Computed values

AlGa2In5N8 (P3m1, #156)
functional: r²SCAN
a-axis length: 3.394 Å
c: 22.23 Å

Ge (R-3m, #166)
functional: r²SCAN
a-axis length: 3.734 Å
c: 9.567 Å
ρ: 6.265 g/cc
nearest-neighbor distance averaged over all atoms: 2.681 Å
average distance between Ge and its 3 nearest neighbours: 2.681 Å
measured: Ge (diamond cubic, Fd-3m): density = 5.323 g/cm³ (293 K)

SnPb3Te4 (Cmmm, #65)
functional: r²SCAN
a-axis length: 9.191 Å
lattice parameter b: 12.99 Å
c: 4.591 Å

Y8Ge5S (I-4, #82), antimony-for-germanium substitution (site 2 of 2), on 1 of 10 sublattice sites
functional: r²SCAN
a-axis length: 8.755 Å
c: 8.967 Å
average of the 8 shortest interatomic distances from the doping site: 3.138 Å
ΔV_atom/V_atom: 1.629 %

AlCr2C (R3m, #160), titanium-for-chromium substitution (site 2 of 2), on 1 of 14 sublattice sites
functional: r²SCAN
a-axis length: 2.834 Å
c: 19.13 Å
average of the 3 shortest interatomic distances from the doping site: 2.056 Å
ΔV_atom/V_atom: 1.576 %

Ti3Zr3GeSi2 (P31m, #157)
functional: r²SCAN
a-axis length: 7.070 Å
c: 3.694 Å

MgPb2SSe2 (Imm2)
functional: HSE
a-axis length: 4.092 Å
lattice parameter b: 5.952 Å
c: 12.57 Å
ρ: 6.819 g/cc
nearest-neighbor distance averaged over all atoms: 2.830 Å
minimum distance between any two atoms: 2.647 Å

CrZrBa2O6 (I4/mmm, #139)
functional: r²SCAN
a-axis length: 5.728 Å
c: 8.100 Å

CoLaSi3 (I4mm, #107)
functional: r²SCAN
a-axis length: 4.166 Å
c: 9.636 Å
ρ: 5.603 g/cc
nearest-neighbor distance averaged over all atoms: 2.438 Å
minimum distance between any two atoms: 2.281 Å

Pt2TiZrSi2 (Pmc21, #26)
functional: r²SCAN
a-axis length: 3.854 Å
lattice parameter b: 7.454 Å
c: 6.509 Å

WGe2 (I4/mmm, #139), chromium-for-germanium substitution, on 1 of 18 sublattice sites
functional: r²SCAN
a-axis length: 3.317 Å
c: 8.224 Å
average of the 10 shortest interatomic distances from the doping site: 2.713 Å
ΔV_atom/V_atom: 0.146 %

NiBa2Si3 (P-62m, #189), germanium-for-silicon substitution (site 1 of 2), on 1 of 18 sublattice sites
functional: r²SCAN
a-axis length: 11.43 Å
c: 3.895 Å
average of the 4 shortest interatomic distances from the doping site: 2.493 Å
ΔV_atom/V_atom: 0.176 %

Ru4BaSb12 (Im-3, #204), iron-for-ruthenium substitution, on 1 of 8 sublattice sites
functional: GGA-PBEsol
a-axis length: 9.285 Å
average of the 6 shortest interatomic distances from the doping site: 2.563 Å
ΔV_atom/V_atom: -0.641 %

AlCuPt2 (P4/mmm, #123), lithium-for-copper substitution, on 1 of 8 sublattice sites
functional: GGA-PBEsol
a-axis length: 3.952 Å
c: 3.480 Å
average of the 12 shortest interatomic distances from the doping site: 2.682 Å
ΔV_atom/V_atom: -0.180 %

CsH6AsC2Se2 (C2/c, #15)
functional: HSE
a-axis length: 10.14 Å
lattice parameter b: 10.22 Å
c: 9.928 Å

In4Au3 (I-43d, #220), silver-for-gold substitution, on 1 of 12 sublattice sites
functional: r²SCAN
a-axis length: 8.473 Å
average of the 8 shortest interatomic distances from the doping site: 2.964 Å
ΔV_atom/V_atom: 0.215 %

NiBaO3 (P63mc, #186), cesium-for-barium substitution, on 1 of 6 sublattice sites
functional: GGA-PBEsol
a-axis length: 5.651 Å
c: 4.801 Å
average of the 18 shortest interatomic distances from the doping site: 3.171 Å
ΔV_atom/V_atom: 2.518 %

MnFe6PtNi2 (P4mm)
functional: r²SCAN
a-axis length: 2.668 Å
c: 17.45 Å

B20 CoSi, vanadium-for-cobalt substitution, on 1 of 16 sublattice sites
functional: r²SCAN
a-axis length: 4.413 Å
average of the 13 shortest interatomic distances from the doping site: 2.560 Å
ΔV_atom/V_atom: 2.077 %

In8As3Sb5 (Cm, #8), sulfur-for-arsenic substitution (site 2 of 3), on 1 of 9 sublattice sites
functional: r²SCAN
a-axis length: 7.858 Å
lattice parameter b: 4.531 Å
c: 29.55 Å
ΔV_atom/V_atom: 0.242 %

Hf3Ti2In3 (P63/mcm)
functional: r²SCAN
a-axis length: 8.268 Å
c: 5.589 Å

BiTeCl (P63mc, #186)
functional: r2SCAN+D3(BJ)
a-axis length: 4.261 Å
c: 12.62 Å
ρ: 6.229 g/cc
nearest-neighbor distance averaged over all atoms: 2.987 Å
average interlayer distance d: 6.308 Å
measured: a = 4.241 Å

wolframite-type MgMoO4 (P2/c), Ge substituting for O (next to 1 Mg and 2 Mo), 1 in 16
functional: HSE
a-axis length: 4.911 Å
lattice parameter b: 5.746 Å
c: 5.306 Å
average of the 3 shortest interatomic distances from the doping site: 1.843 Å
ΔV_atom/V_atom: 11.80 %

AgPd5Y2 (I4/mmm, #139)
functional: r²SCAN
a-axis length: 5.902 Å
c: 8.013 Å

Sn2Si5Ge7 (I-4m2, #119), arsenic-for-germanium substitution (site 1 of 4), on 1 of 14 sublattice sites
functional: r²SCAN
a-axis length: 4.049 Å
c: 39.76 Å
average of the 4 shortest interatomic distances from the doping site: 2.453 Å
ΔV_atom/V_atom: 0.198 %

FeCu3S4 (I-42m, #121), antimony-for-iron substitution, on 1 of 4 sublattice sites
functional: GGA-PBEsol
a-axis length: 5.191 Å
c: 10.27 Å
average of the 4 shortest interatomic distances from the doping site: 2.422 Å
ΔV_atom/V_atom: 3.216 %

TiW2Si2C5 (R3m, #160), boron-for-carbon substitution (site 3 of 5), on 1 of 20 sublattice sites
functional: r²SCAN
a-axis length: 3.155 Å
c: 41.62 Å
average of the 4 shortest interatomic distances from the doping site: 2.083 Å
ΔV_atom/V_atom: 0.670 %

PdGeSe4 (P2/m, #10)
functional: rVV10
a-axis length: 6.088 Å
lattice parameter b: 3.730 Å
c: 6.448 Å
ρ: 5.943 g/cc
nearest-neighbor distance averaged over all atoms: 2.569 Å
β angle of the conventional unit cell: 109.2 degrees

K2SiAs2 (Ibam), Se substituting for As, 1 in 12
functional: r²SCAN
a-axis length: 7.002 Å
lattice parameter b: 13.32 Å
c: 6.416 Å
average of the 2 shortest interatomic distances from the doping site: 2.777 Å
ΔV_atom/V_atom: 0.969 %

SrSi2 (R-3m, #166), europium-for-strontium substitution, on 1 of 8 sublattice sites
functional: GGA-PBEsol
a-axis length: 3.930 Å
c: 31.23 Å
average of the 7 shortest interatomic distances from the doping site: 3.131 Å
ΔV_atom/V_atom: -1.101 %

BaIn4Ge2 (P42/mnm)
functional: r²SCAN
a-axis length: 9.098 Å
c: 4.577 Å
ρ: 6.503 g/cc
nearest-neighbor distance averaged over all atoms: 3.005 Å
minimum distance between any two atoms: 2.902 Å

Ti4ZrN5 (I4/m, #87)
functional: GGA-PBEsol
a-axis length: 6.778 Å
c: 4.297 Å